According to r2SCAN, Al2 B9 La2 [I4/mmm] has an average volume per atom of 12.2 A^3/atom.

At the r2SCAN level, In1 Ir1 P4 Si3 [P1] shows a calculated E_g^dir of 1.70 eV.

According to r2SCAN, KAgIn2O4 [P-3m1] has a formation energy of -1.54 eV per atom.

At the r2SCAN level, the (010) Al2 Hg2 Ni1 Pd2 surface [Cmmm] (NM calculation) shows an E_surf of 0.58 J/m^2.